Computed values

Task: estimate the HSE06 result for the S–La complex (SO–LaHf) in monoclinic hafnium oxide (charge 0, spin 1/2, on the O site with 3 Hf at a mean 2.08 Å, about C1 symmetry, nucleus: Hf with 6 O at 2.05 to 2.20 Å and 1 S at 2.49 Å, 2.49 Å from the atom with the most spin) (remark: this charge is never the stable one).
Answer: spin-up minus spin-down electron count in the atom's Voronoi cell 0.002 electrons

Task: estimate the PBEsol on HSE06 geometries result for an Au atom occupying a Si lattice site (AuSi) in 3C-silicon carbide (3C polytype, charge +2, spin 1/2, about C3v symmetry, nucleus: Si with 4 C at 1.87 to 1.88 Å, 1.88 Å from the atom with the most spin, mean of 3 alike).
Answer: spin-up minus spin-down electron count in the atom's Voronoi cell 0.010 electrons

Task: estimate the PBEsol on HSE06 geometries result for a Ru atom occupying a Zr lattice site (RuZr) in baddeleyite (zirconia) (charge -1, spin 1/2, about C1 symmetry, nucleus: Ru with 6 O at 1.99 to 2.23 Å, part of the defect and with the most spin).
Answer: spin-up minus spin-down electron count in the atom's Voronoi cell 0.807 electrons

Task: estimate the PBEsol on HSE06 geometries result for Bi on Si's site next to C on Si's site in diamond cubic Si in Fd-3m (charge 0, spin 1/2, about C3v symmetry, nucleus: Si with 4 Si at 2.35 to 2.36 Å, 5.6 Å from the atom with the most spin, mean of 3 alike).
Answer: spin-up minus spin-down electron count in the atom's Voronoi cell 0.009 electrons

Task: estimate the HSE06 result for Nb on Al's site in alpha-Al2O3 in R-3c (charge -1, spin 3/2, about C3 symmetry, nucleus: Nb with 6 O at 2.11 to 2.16 Å, part of the defect and with the most spin).
Answer: spin-up minus spin-down electron count in the atom's Voronoi cell 2.192 electrons, s-projected spin magnetization within the atom's PAW sphere 0.014 electrons, net p-electron spin within the atom's projector augmented-wave sphere 0.017 electrons and integrated d spin density inside the atomic PAW sphere 2.136 electrons

Q: What does HSE06 give for the Y–Al complex (YZr–AlZr) in HZO in Pc (polar orthorhombic phase, Hf and Zr in alternate (001) planes, charge -1, spin 1/2, about C1 symmetry, nucleus: Hf with 7 O at 2.06 to 2.32 Å, 3.58 Å from the atom with the most spin) (remark: this charge is never the stable one)?
A: The spin-up minus spin-down electron count in the atom's Voronoi cell is -0.001 electrons and the integrated d spin density inside the atomic PAW sphere is -0.001 electrons.

Task: estimate the r2SCAN on HSE06 geometries result for Si on Ga's site next to Te on P's site in zinc-blende GaP in F-43m (charge +1, spin 1/2, about C3v symmetry, nucleus: P with 4 Ga at 2.36 Å, 5.52 Å from the atom with the most spin, mean of 3 alike) (remark: this charge is never the stable one).
Answer: spin-up minus spin-down electron count in the atom's Voronoi cell 0.012 electrons

Q: What does PBEsol on HSE06 geometries give for a Mn atom occupying a Hf lattice site (MnHf) in zircon-type hafnium silicate (charge +2, spin 5/2, about Cs symmetry, nucleus: Si with 4 O at 1.60 to 1.66 Å, 2.64 Å from the atom with the most spin)?
A: The spin-up minus spin-down electron count in the atom's Voronoi cell is 0.005 electrons.